{"formula": "gas-phase reaction BBr → B + Br", "xc": "r2SCAN-D4//PBE0-D3(BJ)", "remark": "not checked against measurements", "bond strength as the dissociation enthalpy at T = 298 K [kJ mol⁻¹]": 430.1}
{"formula": "antipolar orthorhombic (Pbca) HfO2 doped with 6.25 cat.% Ce", "case": "on a (111) polar-phase template at -1% epitaxial strain, in its own energetically favored orientation, one Hf30Ce2O64 quasirandom configuration", "xc": "r²SCAN", "remark": "not checked against measurements", "theoretical electronic band gap (counting any defect levels) [eV]": 2.5}
{"formula": "Al(111)/wz-Al0.67Sc0.33N(0001)/Al(111) heterostructure under short-circuit conditions", "case": "6 cation planes thick, ordered alloy with zigzag chains of the rarer cation, fcc Al strained to fit the film, abrupt single-domain model, at the interface that the polarization points toward", "xc": "r2SCAN+rVV10", "remark": "not checked against measurements; an electrode reconstructed", "areal density of Al(film)–Al(electrode) contacts [per nm²]": 3.6, "shortest interatomic distance between aluminum in the film and aluminum in the electrode [angstrom]": 2.72, "mean separation of contacting Al atoms, one in the film and one in the electrode [angstrom]": 2.72, "density of atomic contacts across the interface between film-side Sc and electrode-side Al [per nm²]": 10.9, "shortest contact distance between film Sc and electrode Al atoms [angstrom]": 3.06, "average length of interfacial contacts between Sc atoms of the film and Al atoms of the electrode [angstrom]": 3.12}
{"formula": "Cu2O(100) with 5.6 bridging OH per nm² (a model of copper's native oxide)", "case": "reaction O-[C4H12NSi]* + MoCl5 → O-MoCl4* + [C4H12NSi]Cl at a full inhibitor layer of bis(dimethylamino)dimethylsilane (bound by SiMe2(NMe2)2 + H* → SiC4H12N* + C2H7N; 1.4 per nm²), less one molecule per cell,, 1.43 nm² cell, gas at 10 Pa", "xc": "transition-state theory on HSE06-D3(BJ)//r2SCAN+rVV10", "remark": "not checked against measurements; its electronic state is in doubt; with estimated vibrations", "log10 of the rate constant from the adsorbed state in s⁻¹ at 400 °C": -10.5}
{"formula": "C6H6* dissociation to cyclo[CCHCHCHCHCH]* and H* over Ni(111)", "xc": "optB88-vdW//rev-vdW-DF2", "remark": "the same calculation in rev-vdW-DF2 missed its lab check", "Ea from the adsorbed reactant [eV]": 1.35, "transition-state energy referenced to the vapour-phase reactant [eV]": -0.28}
{"formula": "NH2⁻ + GeF(NH2) fragmentation channel in DEA to gaseous GeF(NH2)2", "xc": "r2SCAN-D4//ωB97X-D3(BJ)", "remark": "not checked against measurements", "thermochemical threshold at 0 K [eV]": 0.86}
{"formula": "a free-standing (100) film of 4 cation layers cut from α-PbO2-type (Pbcn) TiO2", "case": "indexed on a 4.5 × 5.5 × 4.9 Å cell, bare", "xc": "HSE06 on r2SCAN+rVV10 geometries", "remark": "not checked against measurements; the k-mesh can miss a band edge", "ionization energy averaged over both surfaces [eV]": 8.89, "electron affinity averaged over both surfaces [eV]": 4.85, "theoretical electronic band gap (counting any surface states) [eV]": 4.0}
{"formula": "GaAs(110), with one OH on each top Ga and one H on each top As", "case": "etch step *Ga + *OH + HI(g) → *Ga-I + H2O(g) (HI turning OH into H2O), 1.35 nm² slab cell", "xc": "rev-vdW-DF2//r2SCAN+rVV10", "remark": "not checked against measurements; a higher saddle may lie on the way; the saddle covers only a later part of the step; the surface is metastable, as it has a lower form", "barrier height measured from the initial state of the reaction path [eV]": 0.10, "transition state energy with respect to the separated reactants [eV]": -0.92, "overall activation barrier including product desorption (maximum energy increase from any state to a subsequent one) [eV]": 0.48}
{"formula": "fcc copper bicrystal with a Σ3 [1-10] asymmetric tilt boundary joining (44-5) and (-2-27) planes", "xc": "r²SCAN", "distance from the centre of the largest interstitial void to the nearest atomic nucleus [angstrom]": 1.92}
{"formula": "an O vacancy with 2 N in place of 2 O beside it near the interface of amorphous HfO2 on amorphous In3GaZn2O8", "case": "0.5 Å into the amorphous In3GaZn2O8 from interface 1", "xc": "r²SCAN", "remark": "one site in one model; one charge is only metastable; the glass itself may hold the carrier; a nearby site is lower; a lower state of another sort isn't counted; the defect moves or rebonds away from this site; includes a wider rearrangement of the stack; the same calculation in HSE06 missed its lab check", "Et − Ev (+3/+2), a-In3GaZn2O8 [eV]": 1.56}
{"formula": "wet-etch step in which aqueous OH⁻ breaks the Ge-O bond of the SiGe oxide model Ge(OH)3-OSi(OH)3", "case": "explicit solvation by 3 further H2O, 1 mol dm⁻³ etchant, by an associative mechanism", "xc": "ωB97M-V/SMD//B3LYP-D4", "remark": "this method missed its lab check", "Gibbs free energy of activation ΔG‡ at 25 °C for the greatest climb from the reactants or any previously reached minimum [kJ mol⁻¹]": 31.5, "log₁₀(k_TST/s⁻¹) per bond (25 °C, [etchant] = 1 M)": 7.3}
{"formula": "the reaction Ru(EtCp)(dmpd)* → Ru(cyclo[C(CHCH3)CHCHCHCH])(dmpd)* + H* on Ru(0001) precovered with 3.8 NH per nm²", "case": "1.59 nm² cell, dmpd: 2,4-dimethylpentadienyl", "xc": "RPBE//rev-vdW-DF2", "ETS(covered) − ETS(clean), both relative to the gas phase [eV]": 0.91}
{"formula": "Ir", "sg": "Fm-3m", "xc": "PBEsol + non-self-consistent spin-orbit coupling on rescaled r2SCAN geometries", "remark": "not checked against measurements", "bulk Sharvin conductance per unit area in the [100] direction at room temperature [×10¹⁵ S/m²]": 1.95}
{"formula": "TiN", "sg": "Fm-3m", "case": "randomly placed H atoms on N sites, 12.0 per 100 lattice sites, or 24% of the N sites, atoms at rest, averaged over directions", "xc": "LDA + Kubo-Greenwood on PBEsol geometries", "remark": "not checked against measurements", "residual resistivity ρ0 [uOhm cm]": 142, "concentration-normalised residual resistivity of the defects [μΩ cm per % of sites]": 12}
{"formula": "a-GaZnO (Ga:Zn = 1:5)", "case": "O atom (bonded to 1 Ga and 3 Zn at 1.91 to 2.03 Å), undefected host, quenched structure no. 1", "xc": "LAK on r2SCAN geometries", "remark": "such values missed their lab check; a learned potential made the glass", "¹⁷O C_Q [MHz]": -1.73}
{"formula": "β-Si3N4(0001) with 6.0 NH2 and 6.0 NH per nm²", "case": "band of the symmetric C-H stretch of CH3 bonded to N (one mode per cell) at the reacting site after the step N-H* + SiMe2(NMe2)2 → N-SiMe(NMe2)2* + CH4, 1.5 nm² cell", "xc": "r2SCAN+rVV10", "remark": "the product may have lower forms", "d_avg of the bonds involved in the stretching mode [angstrom]": 1.102, "longitudinal Cartesian force constant between the bonded atoms [eV/Å²]": 27.2}